First-principles data

- Er2CS (R-3m): r2SCAN+rVV10 ΔHf -1.63 eV atom⁻¹
- LiPa3O8 (Pm-3m): hybrid DFT (HSE06) average volume per atom 12.4 A^3/atom